crystal & symmetry & system & method & remark & result \\
\hline
SnPbGe3Si3 & Pm & -1.6% biaxial strain in the (001) plane & PBEsol & without LO-TO splitting & highest-frequency Γ mode without LO–TO splitting 364 cm^-1 \\
KNa2MgH5 & Immm & - & PET-OMat-S (machine-learned potential) & - & isotropic shear modulus μ (Hill approximation) 18.39 GPa; isotropic Young's modulus in the Voigt–Reuss–Hill (VRH) scheme 44.44 GPa; Poisson's ratio (Hill) 0.209; longitudinal sound velocity v$_{l}$ (polycrystalline) 5.798 km/s; polycrystalline transverse sound velocity 3.518 km/s; θ$_{D}$^el 477.8 K \\